Mg₃VO₄ (space group No. 166)
functional: r2SCAN+U
energy separation to the next band at the valence band maximum: 0.00 eV
minimum splitting between the top two valence bands near the VBM: 0.00 eV
splitting between the spin-up and spin-down valence band maxima: 0.00 eV